Calculated properties

HSE06 (relaxed in HSE06) predicts that interstitial H in amorphous In-Zn-O with an In/Zn atomic ratio of 1/1 (electron chemical potential at the CBM, ½H2 as the reservoir) (remark: a learned potential made the glass; not checked against measurements) has a standard deviation of the site-dependent formation energy for the charge state q = +1 of 0.18 eV.
HSE06 + transition-state theory with a kT/h prefactor gives a Ge_2Si≡Ge• centre near the interface of SiO2 on relaxed Si0.25Ge0.75(001) (0.5 Å into the Si0.25Ge0.75 from interface 2, total charge 0, reaction: Ge-H → bare Ge + H in a nearby bond) (remark: one path at one site in one model; this method missed its lab check) a log10 of the zero-point-energy-corrected forward reaction frequency in Hz (s⁻¹) at 125 °C of -16.5 and a log10 of the zero-point-energy-corrected forward reaction frequency in Hz (s⁻¹) at 400 °C of -4.3.